Simulation summary

With r²SCAN, we obtain for the (001) surface of Fe1 Pt2 Ti1 [I4/mmm] (terminated by a half layer of Pt over TiFe) an outer atoms move out from slab middle (Pt) of -0.22 Å.
Calculations on La2OI3 [C2/m] with r2SCAN+rVV10 yield a layer electron affinity of 3.24 eV, a layer thickness between outermost nuclei of 6.52 Å, a layer spacing in the crystal of 8.89 Å and a shortest contact between layers of 3.94 Å.
Calculations on delafossite EuCuO₂ with r²SCAN yield a nearest neighbours (Cu–O) of 1.79 Å and a nearest neighbours (Eu–O) of 2.35 Å.
Calculations on a single Pd ↔ Zn site swap in Pd2 Zn1 [Pnma] (charge: 0) with r²SCAN yield an energy to exchange two nearby atoms of 0.90 eV.
With HSE06, we obtain for the (111) surface of Cr1 F8 Sc2 [C2/m] (terminated by F over F and F, from the bulk band edges) an electron affinity of 2.24 eV.
With r²SCAN, we obtain for the (114) surface of MgAg3Zn4 [Immm] (ending in MgAg3Zn4 over MgAg3Zn4) an outer atoms move out from slab middle (Zn) of 0.11 Å, an outer atoms move out from slab middle (Ag) of 0.04 Å and an outer atoms move out from slab middle (Mg) of 0.24 Å.
Calculations on a La-on-Cd substitution (LaCd) in wurtzite cadmium selenide [P6₃mc] (at the chemical potential limit most favorable to the defect) with r2SCAN+rVV10 with HSE06 band edges (remark: further charges may be stable) yield a formation energy with Fermi level at valence band top (charge +1) of -0.15 eV and a formation energy with Fermi level at valence band top (charge 0) of 1.42 eV.
Calculations on the (10-10) surface of Sm1 Sn1 Zn1 [P6₃/mmc] (terminated by 0.5 Sm (out of 2 Sm) over Zn (out of ZnSn), Sn (out of ZnSn), 1.5 Sm (out of 2 Sm) and ZnSn) with r²SCAN yield a tensile surface stress averaged over directions of 0.7 N/m.
With PBE0, we obtain for the C–Nb complex (CO–NbHf) in monoclinic hafnia [P2₁/c] (remark: C_O–Nb_Hf(+5) may not be converged) a transition level above valence band (+5/+4) of 2.54 eV.
Calculations on the (103) surface of Ca1 Cu2 Si2 [I4/mmm] (terminated by Cu over Si) with r²SCAN yield a surface energy of 1.20 J/m².
With DD-RSH-CAM, we obtain for the Se vacancy (VSe) in ordered ZnSe₀.₇₅S₀.₂₅ [P-43m] a transition level above valence band (+2/0) of 1.73 eV, a transition level below conduction band (+2/0) of 1.48 eV, a transition level above valence band (0/-1) of 2.80 eV, a transition level below conduction band (0/-1) of 0.42 eV, a transition level above valence band (-1/-2) of 2.95 eV and a transition level below conduction band (-1/-2) of 0.27 eV.
Calculations on the vanadium vacancy (Vac_{V}) in ZnV₂O₆ (zinc metavanadate) [Pbcn] with HSE06 yield a transition level above valence band (+1/0) of 0.27 eV, a transition level below conduction band (+1/0) of 3.24 eV, a transition level above valence band (0/-1) of 2.16 eV, a transition level below conduction band (0/-1) of 1.35 eV, a transition level above valence band (-1/-2) of 2.43 eV and a transition level below conduction band (-1/-2) of 1.08 eV.
Calculations on a Na-on-Ba substitution (NaBa) in Ba2 Sn1 [Pnma] (Wyckoff position 4c at (0.15, 0.25, 0.58)) with HSE06 yield a transition level above valence band (0/-1) of 0.00 eV and a transition level below conduction band (0/-1) of 0.36 eV.
With HSE06, we obtain for the Ca vacancy (VCa) in Ca6 K2 O15 Si4 [P2/c] (2e Wyckoff site, (x, y, z) = (0, 0.7, 0.25)) (remark: further charges may be stable) a transition level above valence band (0/-1) of 1.00 eV, a transition level below conduction band (0/-1) of 5.65 eV, a transition level above valence band (-1/-2) of 1.10 eV and a transition level below conduction band (-1/-2) of 5.56 eV.
With r2SCAN+rVV10, we obtain for the (010) surface of MgCdTe2 [Pmc21] (ending in MgTe over CdTe, from the bulk band edges) an ionization energy of 5.83 eV.
Calculations on C1 Ta2 Te2 [R-3m] with r2SCAN+rVV10 yield a layer work function of 4.38 eV, a layer thickness between outermost nuclei of 6.20 Å, a layer strain when freed of 0.0 %, a layer spacing in the crystal of 9.93 Å and a shortest contact between layers of 4.22 Å.